Relaxed structures from a DFT study of Ga on Si's site at the C core of the 30° Shockley partial in SiC (F-43m)

They can include metastable forms and reference structures, such as a clean host or a free molecule. Learned potentials proposed many of the starting structures, and made any amorphous part.

The defect in the dipole's cell (C288GaSi287, charge -1), relaxed in r2SCAN:
576
Lattice="16.4965 -15.1155 0.7512 15.6266 15.1155 -0.6638 0 0 12.3218" pbc="T T T"
C 9.607 7.231 -0.273
Si 20.34 5.347 -0.167
C 20.322 7.225 -0.173
Si 11.402 7.851 -0.188
Si 22.092 7.861 -0.228
C 11.423 9.749 -0.168
C 16.856 2.197 -0.053
Si 13.275 2.822 -0.093
Si 18.617 2.831 -0.079
C 13.225 4.71 -0.142
C 18.573 4.714 -0.124
Si 15.002 5.336 -0.121
C 14.987 7.223 -0.132
Si 16.766 7.849 -0.128
C 16.771 9.735 -0.104
Si 13.218 10.37 -0.107
Si 18.547 10.361 -0.123
C 18.566 12.244 -0.072
Si 11.666 0.298 0.042
Si 16.936 0.311 0.032
C 13.267 12.262 -0.037
Si 15.067 12.898 -0.018
C 9.98 -0.382 0.112
Si 9.991 -2.256 0.227
Si 20.632 -2.186 0.179
C 22.517 -5.324 0.314
C 24.321 -2.756 0.333
Si 8.252 -4.814 0.367
Si 24.314 -4.679 0.386
C 8.273 -2.996 0.362
C 6.463 -5.393 0.453
Si 4.704 -2.235 0.546
Si 26.149 -2.172 0.652
C 4.725 -0.348 0.652
Si 3.044 0.32 0.739
C 31.681 -0.322 0.843
Si 29.928 0.318 0.896
C 3.212 2.212 0.898
C 26.303 -0.284 0.954
Si 5.04 2.817 0.971
Si 26.523 2.895 1.136
C 5.097 4.719 1.052
C 8.827 2.113 1.238
C 26.545 4.766 1.168
Si 6.911 5.333 1.197
Si 8.707 7.877 1.241
C 7.362 -0.498 1.261
C 24.751 2.349 1.256
C 10.525 4.702 1.329
Si 22.994 5.389 1.286
C 22.983 7.255 1.295
Si 10.553 2.801 1.374
Si 21.271 2.847 1.401
C 15.904 4.71 1.427
C 21.236 4.729 1.365
Si 12.308 5.33 1.382
Si 17.676 5.339 1.417
C 12.305 7.226 1.365
C 17.658 7.223 1.407
Si 14.091 7.85 1.405
Si 19.432 7.85 1.379
C 14.106 9.742 1.432
C 19.43 9.729 1.399
Si 15.892 10.369 1.447
C 23.087 -0.307 1.49
C 14.183 2.194 1.475
C 19.516 2.206 1.466
Si 15.95 2.824 1.475
C 15.933 12.259 1.509
Si 17.721 12.895 1.497
C 12.527 -0.327 1.621
C 17.846 -0.317 1.584
Si 9 0.281 1.559
Si 14.278 0.309 1.584
Si 19.6 0.321 1.551
Si 24.727 0.53 1.591
C 14.398 -12.902 1.691
Si 16.183 -12.273 1.669
C 16.23 -10.382 1.729
Si 18.019 -9.756 1.74
Si 16.221 -4.719 1.738
C 16.174 -2.834 1.689
Si 12.608 -2.209 1.707
Si 17.942 -2.203 1.684
Si 12.691 -9.737 1.778
C 12.691 -7.857 1.797
C 18.031 -7.864 1.764
Si 14.466 -7.232 1.765
Si 19.822 -7.239 1.799
C 14.447 -5.348 1.753
C 19.811 -5.345 1.78
Si 10.888 -4.734 1.817
Si 21.598 -4.709 1.828
C 10.856 -2.857 1.781
C 21.556 -2.819 1.763
Si 7.357 -2.295 1.841
Si 23.334 -2.157 1.785
C 23.41 -7.865 1.908
Si 9.135 -7.246 1.896
C 9.125 -5.38 1.909
C 25.22 -5.323 1.963
Si 5.576 -4.762 2.008
C 5.588 -2.894 2.037
Si 27.026 -4.724 2.112
Si 5.773 0.282 2.111
C 27.066 -2.83 2.187
Si 28.884 -2.215 2.262
C 2.187 -0.327 2.277
Si 0.442 0.315 2.326
C 29.029 -0.321 2.415
Si 27.296 0.325 2.504
C 5.87 2.122 2.48
C 27.377 2.226 2.645
Si 25.661 5.386 2.731
Ga 7.808 2.737 2.81
Si 23.89 2.948 2.825
C 7.813 4.776 2.757
C 23.876 4.8 2.815
Si 9.594 5.333 2.836
C 9.618 7.248 2.807
C 22.163 2.226 2.941
C 13.22 4.706 2.939
Si 20.342 5.35 2.913
C 14.987 7.223 2.948
C 20.324 7.23 2.908
Si 11.404 7.861 2.891
Si 22.094 7.868 2.851
C 11.424 9.758 2.913
Si 22.224 0.334 3.041
C 11.483 2.183 2.969
C 16.858 2.198 3.026
Si 13.259 2.817 2.992
Si 18.618 2.832 3
C 18.574 4.716 2.956
Si 14.999 5.334 2.96
Si 16.767 7.851 2.952
C 16.777 9.739 2.976
Si 13.217 10.374 2.974
Si 18.558 10.366 2.957
C 13.26 12.266 3.046
C 18.598 12.255 3.008
C 15.193 -0.321 3.129
C 20.486 -0.308 3.119
Si 11.579 0.304 3.134
Si 16.944 0.312 3.11
Si 15.058 12.898 3.064
C 17.052 -12.904 3.199
Si 18.853 -12.279 3.21
C 13.512 -2.841 3.246
C 18.854 -2.831 3.249
Si 15.271 -2.205 3.217
C 9.792 -0.345 3.215
Si 13.528 -12.266 3.251
C 13.566 -10.376 3.302
C 18.904 -10.384 3.281
Si 15.347 -9.75 3.279
Si 20.707 -9.766 3.334
C 15.355 -7.861 3.301
Si 11.803 -7.235 3.349
Si 17.137 -7.235 3.301
C 11.787 -5.359 3.341
C 17.121 -5.347 3.287
Si 13.552 -4.723 3.294
Si 18.903 -4.719 3.304
Si 9.943 -2.214 3.313
Si 20.629 -2.192 3.265
C 10.032 -7.866 3.409
C 20.721 -7.863 3.353
Si 22.518 -7.234 3.43
C 22.52 -5.322 3.397
C 24.331 -2.745 3.41
C 6.455 -5.375 3.534
Si 8.217 -4.732 3.453
Si 24.318 -4.675 3.466
C 8.179 -2.819 3.453
Si 4.767 -2.245 3.626
Si 26.179 -2.184 3.73
C 4.94 -0.361 3.72
Si 3.146 0.304 3.809
C 31.653 -0.322 3.93
C 26.419 -0.316 4.047
Si 29.906 0.318 3.987
Si 24.774 0.528 3.957
C 3.24 2.197 3.994
Si 5.065 2.798 4.027
C 5.104 4.706 4.125
Si 26.537 2.902 4.221
C 26.55 4.771 4.25
C 24.781 2.343 4.342
Si 6.911 5.331 4.254
Si 8.706 7.876 4.318
C 10.517 4.692 4.409
C 21.234 4.73 4.445
Si 22.992 5.392 4.373
C 12.303 7.223 4.444
C 22.982 7.257 4.375
C 8.821 2.089 4.515
C 19.513 2.206 4.546
Si 10.557 2.786 4.489
Si 21.267 2.848 4.484
C 15.904 4.71 4.507
Si 12.304 5.326 4.461
Si 17.676 5.338 4.496
C 17.657 7.222 4.488
Si 14.09 7.849 4.485
Si 19.431 7.849 4.46
C 14.106 9.741 4.511
C 19.428 9.727 4.483
Si 15.892 10.368 4.526
C 23.197 -0.27 4.597
Si 14.282 0.309 4.646
Si 19.588 0.321 4.641
C 14.185 2.194 4.552
Si 15.952 2.824 4.553
C 15.934 12.258 4.583
Si 17.723 12.895 4.568
C 12.534 -0.329 4.67
C 17.838 -0.318 4.669
C 14.391 -12.902 4.773
Si 16.178 -12.271 4.752
C 16.228 -10.381 4.81
Si 18.018 -9.753 4.821
C 18.032 -7.861 4.844
Si 14.466 -7.231 4.847
C 14.447 -5.347 4.836
Si 16.22 -4.719 4.82
C 10.856 -2.86 4.836
C 16.172 -2.834 4.772
C 21.573 -2.805 4.844
Si 12.608 -2.212 4.774
Si 17.94 -2.203 4.767
Si 8.947 0.26 4.841
Si 12.694 -9.734 4.86
C 12.692 -7.855 4.879
Si 19.823 -7.236 4.879
C 19.815 -5.34 4.861
Si 10.889 -4.736 4.883
Si 21.604 -4.702 4.91
Si 23.363 -2.139 4.873
C 23.409 -7.866 5.005
Si 9.136 -7.248 4.957
C 9.126 -5.384 4.954
C 25.219 -5.323 5.045
Si 5.574 -4.769 5.101
Si 7.338 -2.296 5.105
Si 27.024 -4.725 5.197
C 5.578 -2.906 5.151
C 27.061 -2.831 5.282
C 2.198 -0.326 5.323
Si 28.877 -2.209 5.351
Si 0.449 0.315 5.384
Si 5.726 0.291 5.363
C 29.005 -0.314 5.519
Si 27.25 0.337 5.604
C 5.959 2.175 5.594
C 7.344 -0.495 5.685
C 27.376 2.231 5.731
C 7.808 4.671 5.845
Si 25.656 5.389 5.811
Si 7.816 2.749 5.88
Si 23.895 2.908 5.893
C 23.88 4.779 5.89
Si 9.603 5.317 5.917
C 9.607 7.23 5.887
Si 22.092 7.86 5.933
C 22.16 2.227 6.016
C 13.225 4.71 6.019
C 18.573 4.714 6.037
Si 15.002 5.336 6.039
Si 20.34 5.347 5.994
C 14.987 7.224 6.029
C 20.322 7.225 5.988
Si 16.766 7.85 6.033
Si 11.402 7.851 5.971
C 11.423 9.749 5.992
Si 18.549 10.362 6.038
Si 22.257 0.345 6.104
C 11.52 2.184 6.06
C 16.855 2.197 6.107
Si 13.278 2.823 6.077
Si 18.617 2.831 6.081
C 16.772 9.736 6.057
Si 13.218 10.37 6.053
C 18.569 12.246 6.09
C 13.267 12.262 6.124
Si 15.067 12.898 6.143
C 15.176 -0.32 6.212
C 20.502 -0.302 6.183
Si 11.671 0.299 6.209
Si 16.935 0.311 6.192
C 17.054 -12.905 6.277
Si 13.527 -12.266 6.336
Si 18.854 -12.278 6.286
C 13.502 -2.837 6.328
C 18.858 -2.829 6.328
Si 15.265 -2.205 6.298
Si 20.632 -2.186 6.34
C 9.984 -0.378 6.292
C 13.567 -10.377 6.384
C 18.905 -10.384 6.357
Si 20.708 -9.772 6.408
Si 15.347 -9.75 6.361
C 15.356 -7.862 6.382
C 20.721 -7.868 6.433
Si 11.798 -7.231 6.43
Si 17.138 -7.235 6.381
C 11.777 -5.352 6.422
C 17.122 -5.346 6.368
Si 13.547 -4.72 6.375
Si 18.904 -4.718 6.384
Si 9.992 -2.255 6.396
C 10.023 -7.853 6.49
Si 22.515 -7.234 6.512
C 22.517 -5.324 6.482
Si 8.253 -4.815 6.528
Si 24.314 -4.679 6.548
C 8.275 -2.998 6.524
C 24.321 -2.756 6.495
C 6.463 -5.394 6.614
Si 4.708 -2.233 6.708
Si 26.149 -2.173 6.813
C 4.737 -0.339 6.818
Si 3.05 0.318 6.903
C 31.68 -0.322 7.005
C 26.302 -0.284 7.115
Si 29.928 0.317 7.057
C 3.235 2.21 7.072
Si 5.063 2.818 7.126
C 5.098 4.713 7.215
Si 26.522 2.895 7.297
C 26.544 4.766 7.329
Si 6.907 5.315 7.345
C 7.37 -0.504 7.424
C 24.75 2.349 7.417
Si 22.994 5.389 7.447
Si 8.707 7.87 7.4
C 8.789 2.143 7.501
C 10.526 4.7 7.49
C 21.236 4.729 7.525
Si 12.312 5.331 7.542
C 12.304 7.225 7.526
C 22.984 7.255 7.456
Si 19.432 7.851 7.54
C 14.19 2.194 7.639
C 19.517 2.206 7.626
Si 10.568 2.805 7.551
Si 15.955 2.825 7.637
Si 21.271 2.847 7.562
C 15.905 4.71 7.588
Si 17.677 5.34 7.577
C 17.658 7.223 7.568
Si 14.091 7.85 7.566
C 14.105 9.741 7.593
C 19.431 9.73 7.56
Si 15.892 10.369 7.608
C 17.846 -0.317 7.745
C 23.087 -0.307 7.652
Si 9.004 0.268 7.739
Si 14.282 0.309 7.747
Si 19.6 0.321 7.712
C 15.933 12.259 7.67
Si 17.721 12.895 7.657
Si 16.182 -12.272 7.832
C 16.174 -2.834 7.849
Si 17.942 -2.203 7.845
C 12.531 -0.328 7.786
Si 24.727 0.53 7.752
C 14.398 -12.902 7.854
C 16.23 -10.382 7.891
Si 18.019 -9.756 7.901
Si 12.69 -9.737 7.939
C 18.031 -7.863 7.925
Si 14.465 -7.232 7.925
C 14.447 -5.348 7.913
C 19.81 -5.345 7.942
Si 16.22 -4.719 7.899
C 10.859 -2.859 7.946
C 21.556 -2.819 7.926
Si 12.611 -2.211 7.87
Si 23.333 -2.157 7.946
C 12.691 -7.857 7.957
Si 19.821 -7.24 7.959
Si 10.889 -4.737 7.979
Si 21.597 -4.709 7.991
Si 7.36 -2.303 8.004
C 23.414 -7.884 8.079
Si 9.136 -7.247 8.057
C 9.125 -5.381 8.071
C 25.219 -5.329 8.125
Si 5.577 -4.763 8.169
C 5.59 -2.894 8.198
Si 27.024 -4.728 8.272
C 27.065 -2.833 8.348
Si 5.798 0.275 8.275
Si 28.883 -2.216 8.423
C 2.188 -0.327 8.437
Si 0.442 0.315 8.487
C 29.028 -0.322 8.576
Si 27.296 0.324 8.664
C 5.987 2.154 8.662
C 27.375 2.226 8.806
C 7.812 4.665 8.927
Si 25.661 5.386 8.892
Si 7.821 2.741 8.95
Si 23.89 2.949 8.986
C 23.876 4.8 8.976
Si 9.605 5.316 9.002
C 9.607 7.228 8.969
Si 22.095 7.868 9.012
C 11.489 2.181 9.133
C 22.163 2.226 9.102
C 13.221 4.706 9.1
C 18.575 4.716 9.117
Si 15.001 5.334 9.121
Si 20.343 5.35 9.074
C 14.987 7.223 9.109
C 20.324 7.23 9.068
Si 11.401 7.852 9.052
Si 16.768 7.851 9.113
C 16.777 9.74 9.137
C 11.419 9.751 9.074
Si 13.215 10.37 9.135
Si 18.558 10.367 9.118
Si 22.223 0.334 9.202
C 16.861 2.197 9.187
Si 13.268 2.817 9.155
Si 18.621 2.832 9.161
C 13.258 12.263 9.207
C 18.6 12.257 9.168
Si 15.057 12.897 9.224
C 15.196 -0.322 9.291
C 20.486 -0.307 9.28
Si 11.586 0.3 9.298
Si 16.946 0.312 9.272
C 17.057 -12.904 9.36
Si 13.526 -12.265 9.412
Si 18.857 -12.276 9.37
C 18.904 -10.384 9.442
Si 15.346 -9.749 9.44
C 17.12 -5.346 9.448
C 13.514 -2.843 9.408
C 18.854 -2.831 9.41
Si 15.273 -2.206 9.378
Si 20.628 -2.191 9.426
C 9.794 -0.347 9.383
C 13.566 -10.376 9.463
Si 20.705 -9.766 9.497
C 15.354 -7.861 9.462
C 20.72 -7.865 9.514
Si 11.803 -7.237 9.51
Si 17.136 -7.234 9.461
C 11.788 -5.362 9.502
Si 13.553 -4.724 9.455
Si 18.902 -4.719 9.464
Si 9.946 -2.22 9.478
C 10.032 -7.867 9.571
Si 22.517 -7.241 9.591
C 22.521 -5.327 9.558
Si 8.219 -4.734 9.615
Si 24.317 -4.678 9.627
C 8.181 -2.82 9.615
C 24.33 -2.748 9.571
C 6.456 -5.375 9.695
Si 4.768 -2.241 9.785
Si 26.178 -2.186 9.891
C 4.945 -0.35 9.875
Si 3.147 0.304 9.967
C 31.652 -0.323 10.089
Si 29.905 0.318 10.147
Si 24.773 0.528 10.117
C 3.257 2.198 10.145
C 26.419 -0.317 10.207
Si 5.076 2.808 10.209
C 5.103 4.709 10.289
Si 26.536 2.902 10.382
C 26.55 4.771 10.411
Si 6.908 5.314 10.432
C 24.78 2.343 10.503
Si 22.992 5.392 10.534
C 22.982 7.257 10.536
Si 8.707 7.871 10.482
C 8.748 2.128 10.57
Si 10.551 2.791 10.636
Si 21.268 2.848 10.646
C 10.518 4.691 10.573
C 21.234 4.73 10.606
Si 12.308 5.326 10.624
C 12.302 7.221 10.606
C 17.657 7.222 10.649
Si 14.09 7.848 10.646
Si 19.431 7.849 10.621
C 19.428 9.727 10.644
C 14.191 2.193 10.711
C 19.513 2.206 10.708
Si 15.955 2.824 10.714
C 15.905 4.71 10.668
Si 17.677 5.339 10.657
C 14.105 9.739 10.671
Si 15.892 10.368 10.687
C 15.933 12.258 10.743
Si 17.722 12.895 10.728
C 12.537 -0.332 10.83
C 17.838 -0.318 10.83
C 23.196 -0.271 10.757
Si 14.285 0.308 10.807
Si 19.589 0.321 10.802
C 14.39 -12.902 10.932
Si 16.176 -12.27 10.91
C 16.173 -2.835 10.933
Si 12.61 -2.215 10.935
Si 17.94 -2.203 10.928
C 16.227 -10.38 10.97
Si 18.017 -9.751 10.981
Si 12.694 -9.734 11.021
C 12.692 -7.856 11.041
C 18.03 -7.859 11.004
Si 14.466 -7.231 11.008
Si 19.822 -7.235 11.04
C 14.447 -5.348 10.997
C 19.814 -5.34 11.021
Si 10.89 -4.741 11.043
Si 16.22 -4.72 10.982
C 10.859 -2.866 10.996
C 21.572 -2.805 11.004
Si 23.363 -2.139 11.033
Si 8.93 0.265 10.991
Si 9.136 -7.249 11.119
C 9.126 -5.385 11.116
Si 21.603 -4.701 11.069
C 23.414 -7.884 11.157
C 25.218 -5.329 11.205
Si 5.573 -4.768 11.261
C 5.577 -2.904 11.31
Si 7.337 -2.294 11.266
Si 27.022 -4.728 11.358
C 27.06 -2.833 11.442
Si 28.876 -2.21 11.512
C 2.195 -0.325 11.479
Si 0.447 0.316 11.542
Si 5.719 0.293 11.531
C 29.004 -0.315 11.679
C 7.338 -0.49 11.844
Si 27.25 0.337 11.765
C 5.953 2.177 11.762
C 27.376 2.23 11.892
Si 7.813 2.748 12.047
C 7.806 4.673 12.01
Si 25.656 5.389 11.972
Si 23.895 2.908 12.055
C 23.88 4.779 12.051
Si 9.601 5.318 12.087
C 11.515 2.183 12.202
C 22.16 2.227 12.177
C 20.503 -0.302 12.344
Si 22.257 0.345 12.265
C 17.052 -12.904 12.43
Si 18.85 -12.275 12.441
C 15.177 -0.321 12.374
Si 13.526 -12.266 12.496
C 13.567 -10.377 12.545
C 18.904 -10.382 12.515
Si 15.347 -9.75 12.522
C 15.356 -7.862 12.543
Si 17.138 -7.235 12.543
C 17.122 -5.346 12.529
Si 13.548 -4.721 12.536
Si 18.904 -4.718 12.545
C 13.502 -2.838 12.489
C 18.858 -2.829 12.489
Si 15.265 -2.205 12.459
Si 20.707 -9.767 12.576
C 20.72 -7.865 12.591
Si 11.798 -7.232 12.591
C 11.778 -5.353 12.584
C 10.023 -7.854 12.651
Si 22.515 -7.235 12.669
